Simulation summary

RuPd2PtGe2 in P-4m2; r²SCAN+rVV10; theoretical energy gap 0.00 eV
ZrNiSb in No. 186, with the lattice vectors of TiNiSb; LDA; theoretical energy gap 0.00 eV
ordered Mg₀.₅Zn₀.₅O in No. 166, +1.6% uniaxial deformation along [0001]; HSE06; theoretical energy gap 3.95 eV; vs expt.: Mg0.5Zn0.5O (alloy): band gap = 4.5 eV (film)
MgNiTh₂N₄ in No. 25; HSE06 (remark: doubtful); theoretical energy gap 0.85 eV